formula & symmetry & case & measured & method & remark & result \\
\hline
Eu4YGa15 & R-3m & - & - & PBE+U & - & ΔH$_f$ -0.4 eV/atom \\
TiSi (titanium monosilicide) & Cmmm & -3.6% strain along [001], no Poisson relaxation & - & DFT-r2SCAN & - & D(E) averaged from about 0.2 eV below to about 0.2 eV above E$_F$ 0.518 states/eV per atom; ⟨v$_F$⟩ 4.980 10⁵ m/s \\
Hf$_2$TiN$_3$ & Immm & -1.6% (001) biaxial strain & - & DFT-PBE & - & a-axis lattice constant 3.107 Å; lattice constant b 4.383 Å; c 9.567 Å; crystallographic density D$_x$ 11.39 g/cm3; mean NN distance 2.191 Å; d$_{min}$(Hf–first shell) 2.191 Å \\
LiHgC$_{12}$ & P6/mmm & - & - & DFT-r2SCAN & doubtful: it relaxed to a cell whose proportions differ from the given one's by over 8% & atomic volume 12 A^3/atom \\
MgZn$_2$O$_3$ & P3m1 & -2.4% (0001) biaxial strain & - & rigid-ion Morse (force field) & - & atomic volume 12 A^3/atom \\
MgZn7S6Se2 & P3m1 & - & - & r2SCAN+rVV10 & - & hole effective mass m$_h$* harmonically averaged over directions 0.448 m_e \\
Ta$_6$WB$_7$ & C2/m & - & - & DFT-PBEsol & - & atomic volume 12 A^3/atom \\
ordered InP$_{0.25}$As$_{0.75}$ & Pc & - & - & PET-MAD-S 1.6 (machine-learned potential) & - & ΔH$_f$ -0.4 eV/atom \\
ordered Mg$_{0.6}$Cd$_{0.4}$O & I4/mmm & - & - & DFT-PBEsol & - & electron band mass 0.23 m_e \\
Sn$_2$SbTaO$_6$ & Amm2 & - & - & LDA+U & - & hole effective mass m$_h$* harmonically averaged over directions 0.650 m_e \\
TaSe$_2$ (tantalum diselenide) & - & freestanding sheet, -3% uniaxial strain along the shortest lattice vector & - & WC & - & D(E) averaged from about 0.2 eV below to about 0.2 eV above E$_F$ 0.792 states/eV per atom \\
ScCu$_2$GaO$_4$ & C2/m & - & - & DFT-PBE & - & calculated E$_g$ (direct) 1.286 eV \\
WSe2 & - & sheet & - & DFT-PBEsol & - & E$_{vac}$ − E$_F$ 4.9 eV \\
InYO3 & P3m1 & on the lattice of LaYO3 & - & DFT-PBEsol & - & mean NN distance 2.290 Å; mean In-site bond distance (CN = 7) 2.454 Å \\
HfTiW4 & F-43m & - & - & SevenNet-l3i5 (machine-learned potential) & - & atomic volume 18 A^3/atom \\
Ga$_4$Al$_4$N$_7$Sb & Cm & - & - & PET-OMat-S (machine-learned potential) & - & lowest zone-center optical phonon frequency (negative if imaginary) 64.92 cm^-1 \\
ordered Bi$_2$S$_{1.5}$Te$_{1.5}$ & R3m & +4.5% (001) biaxial strain & - & PET-MAD-S 1.6+D3(BJ) (machine-learned potential) & - & strain energy per atom 26.00 meV per atom; ⟨σ$_∥$⟩ (tension positive) 2.989 GPa \\
Ge3Si & P-4m2 & -1% uniaxial strain along [001] & - & HSE06@PBE & - & calculated band-gap energy 0.7 eV \\
Heusler MnRh2Sn & Fm-3m & - & - & r2SCAN+rVV10 & - & ΔH$_f$ -0.6 eV/atom \\
HfTi$_5$O$_6$ & P$\bar{6}$ & - & - & DFT-PBE & - & D(E) averaged from about 0.4 eV below to about 0.4 eV above E$_F$ 0.169 states/eV per atom \\
Sr$_2$PbTiO$_6$ & P4mm & uniaxial strain ∥ [100]: +0.5% & - & DFT-PBE & - & electron band mass 0.30 m_e \\
ordered Ge$_{0.125}$Si$_{0.875}$ & Amm2 & +0.5% (100) biaxial strain & - & DFT-PBEsol & - & calculated E$_g$ (direct) 0.482 eV \\
TaP (tantalum phosphide) & I4$_1$md & uniaxial strain ∥ [100]: -1.6% & - & DFT-PBEsol & - & lowest zone-center optical phonon frequency (negative if imaginary) 143.6 cm^-1 \\
rocksalt calcium sulfide & Fm$\bar{3}$m & pressure: 2 GPa & CaS (cubic, Fm-3m) at ambient pressure: melting point 2525 °C, or 2798 K & DFT-r2SCAN & - & melting point 2979 K \\
W4GaSe8 & F-43m & - & - & PET-MAD-S 1.6 (machine-learned potential) & - & ΔH$_f$ -0.5 eV/atom \\
BaPbTeSe & R3m & +1% uniaxial strain along [0001], other dimensions held & - & DFT-PBE & - & strain energy per atom 0.546 meV per atom; uniaxial stress (tension positive) 0.524 GPa \\
WMoSSe3 & P3m1 & - & - & DFT-HSE06 & - & calculated band-gap energy 1.3 eV \\
InB$_2$N$_3$ & P3m1 & uniaxial strain ∥ [0001]: -1.2% & - & DFT-PBEsol & - & atomic volume 9 A^3/atom \\
LuYAl2O6 & R32 & -2% biaxial strain in the (0001) plane & - & DFT-PBE & - & a-axis lattice constant 5.174 Å; c 12.81 Å; crystallographic density D$_x$ 6.939 g/cm3; mean NN distance 1.940 Å; d$_{min}$(Lu–first shell) 2.159 Å; maximum first-shell bond length around lutetium 2.159 Å \\
InSe (indium monoselenide) & - & freestanding sheet & - & PET-MAD-S 1.6 (machine-learned potential) & without LO-TO splitting & highest optical phonon frequency at Γ 228 cm^-1 \\
Al$_3$PAs$_2$ & Cmc2$_1$ & uniaxial strain ∥ [010]: -1.5% & - & PET-OMat-S (machine-learned potential) & - & atomic volume 22 A^3/atom \\
TiPBr & P$\bar{6}$m2 & -1.5% (0001) biaxial strain & - & rVV10 & without LO-TO splitting & highest optical phonon frequency at Γ 434 cm^-1 \\